Simulation summary

monoclinic HfO2(001) hydroxylated to 7.6 bridged OH groups/nm², surface Hf atom (bonded to 6 O, and to O of the adsorbate; 1.0 Å below the adsorbate-free surface's top heavy atom) beside intact adsorbed hexafluoroacetylacetone (enol), coverage 0.95 × 10¹⁴ cm⁻² by PBEsol ΔSCF on r2SCAN+rVV10 geometries (remark: its lab check passed, but had no case like this; at best metastable, as a reacted form is lower; less sure for a transition metal in a compound) => Hf 4f7/2 binding energy shift relative to the substrate peak -0.01 eV